Simulation summary

Crystal & Case & Theory & Remark & Result \\
\hline
vacant O site near the boundary between non-crystalline HfO$_{2}$ and non-crystalline In$_{3}$GaZn$_{2}$O$_{8}$ & 0.5 Å into the amorphous In3GaZn2O8 from interface 2, total charge +2, reaction: H in the O vacancy + H on a nearby anion → the vacancy + H2 & HISS & one path at one site in one model; not checked against measurements & barrier for the forward reaction 1.30 eV; activation energy for the reverse reaction, E$_{a}$,r 0.06 eV; energy difference between final and initial states, E$_{f}$ − E$_{i}$ 1.24 eV \\
a Ga dangling bond (backed by three N) near the interface of SiO2 on the polar faces of Al0.25Ga0.75N & 0.6 Å into the Al0.25Ga0.75N from interface 1, the metal face, (0001), of Al0.25Ga0.75N against SiO2, total charge 0, reaction: among the atoms of Ga• + HF, a step that breaks O-H and forms O-H & HSE06 & one path at one site in one model; a more direct path may be much lower; the reactants have a lower arrangement; not checked against measurements & barrier for the forward reaction 1.21 eV \\
regular network Al-O bond near the interface of a-InGaZnO$_{4}$ with an a-Al$_{2}$O$_{3}$ overlayer & 0.3 Å into the amorphous InGaZnO4 from interface 1, total charge 0, reaction: among the atoms of Al-O + H2, a step that breaks In-O, Zn-O, Zn-O and H-H and forms Zn-O, Zn-H, Zn-O and O-H & RPBE & one path at one site in one model; a more direct path may be much lower; not checked against measurements & barrier for the forward reaction 1.67 eV; activation energy for the reverse reaction, E$_{a}$,r 0.85 eV \\
three-coordinated Si bonded to one Ge, one O and one Si near the interface of HfO$_{2}$/SiO$_{2}$ on Si$_{0.5}$Ge$_{0.5}$(001) biaxially strained to Si & 0.7 Å into the Si0.5Ge0.5 from interface 1, the upper (001) face of Si0.5Ge0.5 against SiO2, total charge 0, reaction: Si• + H2 → Si-H + H & HISS & one path at one site in one model; the released atom ends up bonded, not free; the same calculation in HSE06 missed its lab check & barrier for the forward reaction 1.06 eV; activation energy for the reverse reaction, E$_{a}$,r 0.89 eV; energy difference between final and initial states, E$_{f}$ − E$_{i}$ 0.17 eV \\
O vacancy near the interface of an amorphous SiO$_{2}$ layer on a MoS$_{2}$ monolayer & 2.5 Å into the amorphous SiO2 from interface 1, total charge 0, reaction: Si-Si + HF → Si-F + H-Si & HSE06+D3(BJ) & one path at one site in one model; not checked against measurements & barrier for the forward reaction 1.07 eV; activation energy for the reverse reaction, E$_{a}$,r 3.73 eV; energy difference between final and initial states, E$_{f}$ − E$_{i}$ -2.66 eV \\
dangling bond on an N atom bonded to three Ga, near the Al$_{2}$SiO$_{5}$–GaN(0001) interface & 1.1 Å into the GaN from interface 2, the N face, (000-1), of GaN against Al2SiO5, total charge +1, reaction: among the atoms of N-H + H on an anion, a step that breaks N-H, Al-O, O-H, O-Al, Al-O and Al-O and forms N-H, Al-O, O-Al, Al-O, O-Al and O-H & HISS & one path at one site in one model; a more direct path may be much lower; an end point may not be fully relaxed; more than one step, with one saddle converged; the path dips below its start; not checked against measurements & barrier for the forward reaction 0.68 eV \\
Si dangling bond (three O back bonds) near the SiO$_{2}$/Si(001) interface (model 2) & 2.6 Å into the amorphous SiO2 from interface 1, total charge 0, reaction: Si• + H2O → Si-OH + H & r2SCAN+rVV10 & one path at one site in one model; not checked against measurements & barrier for the forward reaction 0.99 eV; activation energy for the reverse reaction, E$_{a}$,r 1.40 eV; energy difference between final and initial states, E$_{f}$ − E$_{i}$ -0.41 eV \\
a Si dangling bond (backed by two Si and one O) near the interface of SiO2 on Si0.75Ge0.25(001) strained to Si & 0.7 Å into the Si0.75Ge0.25 from interface 2, total charge -1, reaction: Si-H + H in a bond of the channel → bare Si + H2 & HISS & one path at one site in one model; the bonds that change differ from those named; the same calculation in HSE06 missed its lab check & barrier for the forward reaction 1.22 eV \\
As_2O≡Ga• centre near the interface of Al$_{2}$O$_{3}$ on Ga-terminated GaAs(001) & 0.8 Å into the GaAs from interface 1, the upper cation-terminated (001) face of GaAs against Al2O3, total charge 0, reaction: Ga-H → bare Ga + H in a nearby bond & HISS & one path at one site in one model; the bonds that change differ from those named; a higher saddle may be missing; more than one step, with one saddle converged; not checked against measurements & barrier for the forward reaction 2.30 eV; activation energy for the reverse reaction, E$_{a}$,r 0.72 eV \\
nitrogen vacancy (V_N) in the vicinity of the Si$_{3}$N$_{4}$/Si(001) interface & 0.1 Å into the Si from interface 1, total charge +2, reaction: H in the N vacancy → the vacancy + H on a nearby anion & HSE06 & one path at one site in one model; not checked against measurements & barrier for the forward reaction 2.40 eV \\
an O vacancy near the interface of GeO2 on Ge(001) & 2.1 Å into the amorphous GeO2 from interface 1, total charge 0, reaction: Ge-Ge + H2 → Ge-H + H-Ge & r2SCAN+rVV10 & one path at one site in one model; may include a change elsewhere in the stack; not checked against measurements & barrier for the forward reaction 2.53 eV; activation energy for the reverse reaction, E$_{a}$,r 1.97 eV; energy difference between final and initial states, E$_{f}$ − E$_{i}$ 0.56 eV \\
•N≡Ga3 center near the Si$_{3}$N$_{4}$ interface with polar Al$_{0.25}$Ga$_{0.75}$N surfaces & 0.9 Å into the Al0.25Ga0.75N from interface 2, the N face, (000-1), of Al0.25Ga0.75N against Si3N4, total charge 0, reaction: N• + H2 → N-H + H & LC-ωPBE & one path at one site in one model; the released atom ends up bonded, not free; the start is hardly a minimum; not checked against measurements & barrier for the forward reaction 0.10 eV; energy difference between final and initial states, E$_{f}$ − E$_{i}$ -1.11 eV \\
a regular Si-O bond near the interface of amorphous La2O3 on amorphous SiO2 & 2.7 Å into the amorphous SiO2 from interface 1, total charge 0, reaction: Si-O + a free H atom → Si• + H-O & r2SCAN & one path at one site in one model; an end point may not be fully relaxed; may include a change elsewhere in the stack; more than one step, with one saddle converged; the path dips below its start; not checked against measurements & barrier for the forward reaction 0.12 eV \\
regular Al-O bond near the interface of amorphous Al$_{2}$O$_{3}$ on bixbyite In$_{2}$O$_{3}$(001) & 0.4 Å into the amorphous Al2O3 from interface 1, total charge 0, reaction: Al-O + H2O → Al-OH + H-O & HISS & one path at one site in one model; the bonds that change differ from those named; an end point may not be fully relaxed; the path dips below its start; not checked against measurements & barrier for the forward reaction 1.34 eV; energy difference between final and initial states, E$_{f}$ − E$_{i}$ 0.44 eV \\
O vacancy near the interface of HfO$_{2}$/SiO$_{2}$ on the (001) surface of Si & 0.3 Å into the Si from interface 1, the upper (001) face of Si against SiO2, total charge 0, reaction: Si-Si + NH3 → Si-NH2 + H-Si & HSE06 & one path at one site in one model; not checked against measurements & barrier for the forward reaction 3.88 eV; activation energy for the reverse reaction, E$_{a}$,r 1.34 eV; energy difference between final and initial states, E$_{f}$ − E$_{i}$ 2.53 eV \\
vacant O site near the boundary between non-crystalline SiO$_{2}$ and non-crystalline InGaZnO$_{4}$ & 5.5 Å into the amorphous SiO2 from interface 1, total charge 0, reaction: Si-Si + H2 → Si-H + H-Si & RPBE & one path at one site in one model; may include a change elsewhere in the stack; not checked against measurements & barrier for the forward reaction 2.42 eV; activation energy for the reverse reaction, E$_{a}$,r 2.21 eV; energy difference between final and initial states, E$_{f}$ − E$_{i}$ 0.21 eV \\
vacant O site near the boundary between non-crystalline HfO$_{2}$ and non-crystalline InGaZnO$_{4}$ & 0.5 Å into the amorphous InGaZnO4 from interface 2, total charge +1, reaction: H in the O vacancy → the vacancy + H on a nearby anion & HISS & one path at one site in one model; not checked against measurements & barrier for the forward reaction 1.68 eV \\
vacant O site near the boundary between HfO$_{2}$/SiO$_{2}$ and a Si$_{0.75}$Ge$_{0.25}$(001) layer constrained to the in-plane Si lattice constant & 0.3 Å into the Si0.75Ge0.25 from interface 1, the upper (001) face of Si0.75Ge0.25 against SiO2, total charge 0, reaction: Si-Si + NH3 → Si-NH2 + H-Si & RPBE & one path at one site in one model; not checked against measurements & barrier for the forward reaction 3.77 eV; activation energy for the reverse reaction, E$_{a}$,r 1.23 eV; energy difference between final and initial states, E$_{f}$ − E$_{i}$ 2.55 eV \\
near-interface Ga dangling bond with three N back-bonds at Si$_{3}$N$_{4}$ on both polar faces of GaN & 0.6 Å into the GaN from interface 1, the Ga face, (0001), of GaN against Si3N4, total charge 0, reaction: Ga-H + H′2 → Ga-H′ + HH′ & r2SCAN+rVV10 & one path at one site in one model; the H2 is bound to the site; not checked against measurements & barrier for the forward reaction 0.72 eV \\
regular network Hf-O bond near the interface of a-In$_{2}$O$_{3}$ with an a-HfO$_{2}$ overlayer & 2.0 Å into the amorphous HfO2 from interface 1, total charge 0, reaction: Hf-O + H2O → Hf-OH + H-O & r2SCAN & one path at one site in one model; the bonds that change differ from those named; may include a change elsewhere in the stack; not checked against measurements & barrier for the forward reaction 1.32 eV; activation energy for the reverse reaction, E$_{a}$,r 1.36 eV; energy difference between final and initial states, E$_{f}$ − E$_{i}$ -0.05 eV \\
O vacancy in the near-interface region of crystalline monoclinic HfO$_{2}$(001) on amorphous SiO$_{2}$ & 2.2 Å into the amorphous SiO2 from interface 1, total charge 0, reaction: among the atoms of Si-Si + a free H atom, a step that breaks Si-Si and Si-O and forms Si-H & r2SCAN+rVV10 & one path at one site in one model; a more direct path may be much lower; the start is hardly a minimum; not checked against measurements & barrier for the forward reaction 0.03 eV \\
carbon dangling bond with three silicon back bonds near the interface between SiO$_{2}$ and the polar surfaces of 4H-SiC & 0.8 Å into the 4H-SiC from interface 2, the C face, (000-1), of 4H-SiC against SiO2, total charge 0, reaction: C• + H2 → C-H + H & HSE06 & one path at one site in one model; this method missed its lab check & barrier for the forward reaction 0.15 eV \\
O vacancy near the interface of an amorphous HfO$_{2}$ layer on a MoS$_{2}$ monolayer & 1.1 Å into the amorphous HfO2 from interface 1, total charge +1, reaction: H in the O vacancy → the vacancy + H on a nearby anion & HISS & one path at one site in one model; may include a change elsewhere in the stack; not checked against measurements & barrier for the forward reaction 0.99 eV; activation energy for the reverse reaction, E$_{a}$,r 0.28 eV; energy difference between final and initial states, E$_{f}$ − E$_{i}$ 0.71 eV \\
Si2=N• dangling bond near the Si$_{2}$N$_{2}$O/Si(001) interface & 0.9 Å into the amorphous Si2N2O from interface 1, total charge -1, reaction: N-H + H in a bond of the channel → bare N + H2 & r2SCAN & one path at one site in one model; the bonds that change differ from those named; not checked against measurements & barrier for the forward reaction 1.46 eV; activation energy for the reverse reaction, E$_{a}$,r 0.88 eV; energy difference between final and initial states, E$_{f}$ − E$_{i}$ 0.58 eV \\